Simulation summary

Calculations on PbCsI2Br perovskite in P4/mmm, No. 123 with DFT (r2SCAN) yield a m_e* of 0.19 m_e.